Relaxed structures from a DFT study of C on O's site next to Ca on Hf's site in HfO2 (P21/c)

They can include metastable forms and reference structures, such as a clean host or a free molecule. Learned potentials proposed many of the starting structures, and made any amorphous part.

A periodic cell (CCaHf47O95, net moment 2 μB), relaxed in r2SCAN:
144
Lattice="-4.2421 10.3633 -5.2226 4.2421 10.3633 5.2226 11.0983 -5.1817 -5.2226" pbc="T T T"
Ca 7.622 7.773 -8.993
O 6.111 6.387 -7.829
O 6.669 3.872 -7.73
C 8.895 6.152 -7.718
O 6.529 9.22 -7.678
O 8.484 1.683 -7.045
O 3.339 6.921 -7.011
Hf 5.069 2.796 -6.759
Hf -0.036 8.021 -6.719
Hf 5.08 7.983 -6.743
Hf 7.27 0.216 -6.32
Hf 7.229 5.333 -6.304
Hf 2.19 5.404 -6.316
Hf 2.209 10.591 -6.315
Hf 7.287 10.583 -6.319
O 8.915 -0.913 -6.025
O 3.913 4.311 -6.024
O 8.959 9.352 -6.015
O 3.903 9.499 -6.023
O 8.946 4.179 -5.94
O -1.226 9.56 -5.927
O 10.867 -3.911 -5.407
O 10.868 6.523 -5.367
O 5.704 1.345 -5.33
O 10.837 1.387 -5.332
O 0.623 6.52 -5.329
O 5.713 6.508 -5.286
O 0.618 11.681 -5.32
O 5.74 11.697 -5.345
O 10.847 11.691 -5.341
O 6.218 3.857 -5.109
O 1.145 9.011 -5.104
O 6.218 9.023 -5.095
O 8.145 6.217 -4.628
O 8.026 0.916 -4.431
O 2.923 6.018 -4.397
O 2.952 11.237 -4.42
O 8.067 11.239 -4.439
Hf 9.769 4.976 -4.163
Hf 9.717 -0.182 -4.145
Hf 4.636 4.957 -4.114
Hf -0.329 10.083 -4.068
Hf 4.661 10.141 -4.134
Hf 9.757 10.122 -4.145
Hf 9.796 15.36 -4.115
O -2.137 11.157 -3.81
Hf 6.859 2.393 -3.684
Hf 11.975 2.385 -3.717
Hf 1.781 7.526 -3.684
Hf 6.87 7.555 -3.712
Hf 11.981 7.554 -3.705
Hf 6.885 12.737 -3.714
Hf 11.995 12.719 -3.699
Hf 1.814 12.756 -3.708
O 8.567 -1.723 -3.425
O 3.477 3.428 -3.398
O 8.531 3.563 -3.364
O -1.58 8.574 -3.429
O 3.49 8.63 -3.427
O 8.555 8.684 -3.376
O 3.52 13.833 -3.414
O 8.596 13.831 -3.424
O -1.511 13.863 -3.353
O 5.296 1.268 -2.713
O 10.395 1.324 -2.748
O 0.2 6.415 -2.716
O 5.306 6.434 -2.717
O 10.408 6.447 -2.743
O 0.335 11.613 -2.734
O 5.315 11.621 -2.734
O 10.399 11.599 -2.735
O 5.274 16.823 -2.716
O 5.778 -1.243 -2.488
O 0.689 3.906 -2.531
O 5.773 3.926 -2.487
O 10.908 3.941 -2.508
O 0.707 9.087 -2.48
O 5.796 9.102 -2.49
O 10.887 9.093 -2.511
O 0.776 14.287 -2.462
O 5.826 14.304 -2.508
O 7.651 6.836 -1.865
O 7.623 1.725 -1.813
O 12.737 1.687 -1.824
O 2.513 6.912 -1.8
O 12.728 6.889 -1.821
O 2.559 12.096 -1.789
O 7.615 12.068 -1.814
O 2.494 17.307 -1.78
O 2.456 1.719 -1.702
Hf -0.795 13.21 -1.571
Hf -0.909 2.826 -1.528
Hf 4.199 2.794 -1.494
Hf 9.34 2.831 -1.527
Hf -0.915 7.979 -1.514
Hf 4.232 7.981 -1.524
Hf 9.328 7.985 -1.527
Hf 4.255 13.176 -1.523
Hf 1.247 0.164 -1.151
Hf 1.302 5.396 -1.093
Hf 6.439 5.39 -1.086
Hf 11.564 5.398 -1.092
Hf 1.361 10.596 -1.087
Hf 6.435 10.572 -1.083
Hf 1.356 15.776 -1.078
O 3.034 4.317 -0.806
O 8.144 4.3 -0.771
O 13.27 4.294 -0.798
O 3.062 9.496 -0.816
O 8.128 9.458 -0.775
O 3.081 14.697 -0.816
O 4.89 6.524 -0.12
O 9.99 6.512 -0.118
O 4.877 11.694 -0.119
O 0.107 4.003 -0.032
O 5.358 3.846 0.117
O 10.477 3.846 0.104
O 5.36 9.026 0.123
O 10.443 9.031 0.12
O 0.243 9.07 0.11
O 0.249 14.223 0.104
O 5.377 14.199 0.109
O 0.271 19.396 0.119
O 2.054 6.055 0.797
O 7.199 6.077 0.806
O 12.302 6.058 0.811
O 2.074 11.239 0.803
O 7.173 11.23 0.826
O 2.069 16.392 0.813
Hf 3.782 4.975 1.086
Hf 8.919 4.976 1.09
Hf 3.779 10.142 1.073
Hf 8.892 10.153 1.1
Hf 3.8 15.321 1.086
Hf 6.009 7.551 1.52
Hf 11.108 7.56 1.523
Hf 5.994 12.737 1.531
O 2.609 8.639 1.804
O 2.604 13.825 1.801
O 7.692 8.683 1.858
O 4.445 6.439 2.496
O 4.432 11.605 2.466
O 4.906 9.107 2.721
Hf 3.325 7.971 3.704

A periodic cell (CCaHf47O95, charge -1, net moment 1 μB), relaxed in r2SCAN:
144
Lattice="-4.2421 10.3633 -5.2226 4.2421 10.3633 5.2226 11.0983 -5.1817 -5.2226" pbc="T T T"
Ca 7.724 7.612 -8.896
O 6.056 6.337 -7.853
O 6.645 3.84 -7.767
O 6.565 9.212 -7.668
O 8.476 1.707 -7.031
O 3.351 6.929 -7.002
Hf 5.049 2.775 -6.761
Hf 0 7.995 -6.742
Hf 5.118 7.982 -6.746
Hf 7.114 5.278 -6.358
Hf 7.295 0.211 -6.308
Hf 2.201 5.407 -6.311
Hf 2.196 10.579 -6.305
Hf 7.303 10.613 -6.319
C 8.432 6.955 -6.136
O -1.165 9.489 -6.055
O 9.085 9.628 -6.052
O 8.959 -0.896 -6.022
O 3.931 4.327 -6.027
O 8.985 4.297 -6.045
O 3.91 9.499 -6.031
O 10.769 -3.911 -5.402
O 5.713 1.332 -5.332
O 10.847 1.376 -5.336
O 0.629 6.516 -5.331
O 10.954 6.513 -5.317
O 0.626 11.7 -5.324
O 5.721 11.72 -5.346
O 10.867 11.705 -5.326
O 5.71 6.501 -5.245
O 6.2 3.836 -5.074
O 1.143 9.024 -5.113
O 6.215 9.054 -5.097
O 8.277 6.376 -4.787
O 8.043 0.899 -4.418
O 2.913 6.034 -4.386
O -2.181 11.087 -4.378
O 2.935 11.241 -4.414
O 8.028 11.244 -4.397
Hf 9.829 4.958 -4.187
Hf 9.772 15.344 -4.157
Hf 9.764 -0.214 -4.136
Hf 4.622 4.966 -4.096
Hf -0.47 10.157 -4.134
Hf 4.635 10.156 -4.143
Hf 9.755 10.17 -4.136
Hf 6.861 2.37 -3.685
Hf 11.997 2.374 -3.707
Hf 1.748 7.564 -3.686
Hf 6.828 7.617 -3.702
Hf 12.017 7.552 -3.688
Hf 6.854 12.748 -3.711
Hf 11.993 12.719 -3.711
Hf 1.758 12.759 -3.687
O 8.59 -1.738 -3.424
O 3.476 3.44 -3.404
O 8.525 3.594 -3.415
O -1.601 8.576 -3.445
O 3.486 8.634 -3.418
O 8.557 8.689 -3.415
O 3.513 13.813 -3.427
O 8.569 13.819 -3.424
O -1.473 13.817 -3.285
O 10.407 6.438 -2.755
O 5.3 1.255 -2.717
O 10.397 1.321 -2.75
O 0.193 6.425 -2.715
O 5.292 6.444 -2.698
O 0.207 11.632 -2.696
O 5.301 11.605 -2.725
O 10.397 11.605 -2.72
O 5.304 16.798 -2.73
O 5.798 -1.249 -2.503
O 0.703 3.917 -2.514
O 5.773 3.931 -2.48
O 10.899 3.945 -2.527
O 0.685 9.105 -2.484
O 5.804 9.085 -2.499
O 10.889 9.095 -2.502
O 0.851 14.345 -2.497
O 5.809 14.293 -2.499
O 7.675 6.794 -1.951
O 2.496 1.726 -1.778
O 7.622 1.732 -1.815
O 12.705 1.765 -1.801
O 2.494 6.917 -1.778
O 12.708 6.914 -1.797
O 2.53 12.091 -1.8
O 7.593 12.078 -1.798
O 2.52 17.271 -1.807
Hf 9.337 7.983 -1.551
Hf -0.882 2.807 -1.497
Hf 4.207 2.805 -1.498
Hf 9.333 2.834 -1.54
Hf -0.913 7.992 -1.535
Hf 4.207 7.977 -1.507
Hf 4.241 13.177 -1.522
Hf -0.812 13.24 -1.445
Hf 1.302 5.381 -1.071
Hf 6.43 5.396 -1.085
Hf 11.549 5.404 -1.098
Hf 1.359 10.59 -1.098
Hf 6.428 10.567 -1.081
Hf 1.361 15.782 -1.083
Hf 1.329 0.222 -1.031
O 3.037 4.308 -0.778
O 8.138 4.301 -0.79
O 13.244 4.301 -0.822
O 3.071 9.506 -0.809
O 8.134 9.452 -0.805
O 3.083 14.684 -0.804
O 4.881 6.527 -0.103
O 9.969 6.52 -0.133
O 4.876 11.695 -0.116
O 0.162 3.942 0.026
O 5.362 3.85 0.114
O 10.462 3.855 0.095
O 5.371 9.03 0.117
O 10.456 9.028 0.112
O 0.243 9.052 0.111
O 0.266 14.227 0.13
O 5.383 14.2 0.11
O 0.234 19.369 0.103
O 2.05 6.024 0.838
O 12.264 6.033 0.811
O 7.2 6.083 0.78
O 2.106 11.23 0.824
O 7.181 11.221 0.808
O 2.082 16.39 0.821
Hf 3.787 4.944 1.13
Hf 8.9 4.97 1.081
Hf 8.896 10.136 1.092
Hf 3.807 10.151 1.107
Hf 3.809 15.318 1.096
Hf 6 7.563 1.532
Hf 11.119 7.557 1.521
Hf 5.997 12.727 1.533
O 2.624 8.636 1.789
O 7.729 8.634 1.802
O 2.626 13.822 1.811
O 4.426 6.453 2.512
O 4.44 11.628 2.49
O 4.93 9.11 2.734
Hf 3.355 7.994 3.701

A periodic cell (CCaHf47O95, charge -3, net moment 1 μB), relaxed in r2SCAN:
144
Lattice="-4.2421 10.3633 -5.2226 4.2421 10.3633 5.2226 11.0983 -5.1817 -5.2226" pbc="T T T"
Hf 7.76 7.553 -8.919
O 6.245 6.604 -7.846
O 6.678 9.165 -7.731
C 6.803 3.874 -7.637
O 8.52 1.694 -7.033
O 3.364 6.927 -7.008
O 8.567 6.904 -7.033
Hf 5.11 2.837 -6.775
Hf -0.016 7.999 -6.746
Hf 5.113 7.988 -6.749
Hf 7.31 0.224 -6.33
Hf 2.206 5.401 -6.309
Hf 7.302 5.45 -6.316
Hf 2.197 10.587 -6.308
Hf 7.32 10.591 -6.317
O -1.14 9.547 -6.072
O 9.041 9.493 -6.05
O 9.043 -0.864 -6.036
O 3.898 4.321 -6.007
O 9.082 4.339 -6.019
O 3.919 9.528 -6.041
O 5.728 11.685 -5.351
O 5.748 1.325 -5.327
O 10.856 1.359 -5.337
O 0.623 6.523 -5.335
O 5.701 6.527 -5.286
O 10.869 6.523 -5.324
O 0.636 11.709 -5.332
O 10.816 11.674 -5.34
O 1.14 9.025 -5.11
O 6.234 9.017 -5.12
O 6.218 3.856 -5.034
O 8.053 0.878 -4.418
O 2.915 6.037 -4.391
O -2.147 11.215 -4.404
O 2.924 11.214 -4.39
O 8.026 11.174 -4.405
O 8.059 6.049 -4.347
Hf 9.772 -0.207 -4.13
Hf 4.658 4.959 -4.126
Hf 9.773 4.96 -4.129
Hf -0.45 10.137 -4.138
Hf 4.663 10.148 -4.146
Hf 9.777 10.136 -4.132
Ca 9.784 15.388 -4.12
Hf 6.866 2.377 -3.704
Hf 11.993 2.383 -3.703
Hf 6.867 7.549 -3.691
Hf 11.998 7.55 -3.69
Hf 1.756 7.556 -3.695
Hf 1.765 12.742 -3.692
Hf 6.897 12.73 -3.68
Hf 11.95 12.788 -3.728
O -1.534 8.558 -3.49
O 8.59 -1.705 -3.417
O 3.481 3.447 -3.418
O 8.588 3.454 -3.421
O 3.496 8.619 -3.439
O 8.599 8.62 -3.425
O 8.539 13.718 -3.392
O -1.601 13.823 -3.433
O 3.494 13.8 -3.441
O 5.293 1.269 -2.725
O 10.402 1.279 -2.732
O 0.21 6.418 -2.721
O 5.288 6.433 -2.703
O 10.429 6.431 -2.715
O 10.406 11.527 -2.714
O 0.207 11.612 -2.722
O 5.254 11.604 -2.72
O 5.293 16.807 -2.716
O 5.776 -1.225 -2.494
O 0.695 3.92 -2.492
O 5.782 3.928 -2.469
O 10.893 3.913 -2.517
O 0.706 9.109 -2.492
O 5.798 9.106 -2.513
O 10.928 9.066 -2.496
O 0.702 14.295 -2.496
O 5.783 14.299 -2.499
O 2.505 1.737 -1.801
O 7.602 1.738 -1.788
O 12.729 1.718 -1.811
O 2.497 6.929 -1.781
O 7.578 6.93 -1.773
O 12.746 6.925 -1.804
O 2.488 12.116 -1.776
O 7.562 12.051 -1.785
O 2.491 17.303 -1.781
Hf -0.871 2.815 -1.518
Hf 4.214 2.807 -1.517
Hf 9.341 2.811 -1.524
Hf -0.91 7.998 -1.538
Hf 4.226 7.989 -1.529
Hf 9.333 7.981 -1.52
Hf -0.869 13.175 -1.522
Hf 4.233 13.168 -1.53
Hf 1.314 0.205 -1.081
Hf 1.32 5.402 -1.081
Hf 6.432 5.396 -1.076
Hf 11.584 5.397 -1.076
Hf 1.326 10.577 -1.084
Hf 6.431 10.574 -1.095
Hf 1.33 15.773 -1.07
O 13.247 4.301 -0.97
O 3.057 4.337 -0.82
O 8.146 4.318 -0.818
O 3.074 9.531 -0.848
O 8.162 9.498 -0.812
O 3.071 14.7 -0.847
O -0.127 1.437 -0.156
O 4.859 6.519 -0.108
O 9.861 6.526 -0.124
O 4.866 11.695 -0.112
O 0.373 19.321 -0.027
O 5.352 3.848 0.126
O 10.45 3.839 0.099
O 0.258 3.901 0.128
O 0.281 9.038 0.114
O 5.363 9.01 0.092
O 10.475 9.03 0.105
O 0.26 14.204 0.114
O 5.361 14.202 0.11
O 2.061 6.035 0.816
O 7.149 6.012 0.841
O 12.139 6.094 0.76
O 2.065 11.201 0.826
O 7.165 11.206 0.828
O 2.063 16.346 0.813
Hf 3.792 4.974 1.096
Hf 8.912 4.972 1.08
Hf 3.797 10.14 1.078
Hf 8.905 10.156 1.079
Hf 3.782 15.331 1.079
Hf 6.003 7.558 1.523
Hf 11.102 7.561 1.516
Hf 6.003 12.731 1.527
O 2.655 8.585 1.731
O 7.742 8.614 1.777
O 2.643 13.79 1.77
O 4.445 6.433 2.499
O 4.435 11.612 2.483
O 4.941 9.122 2.664
Hf 3.364 8.016 3.698
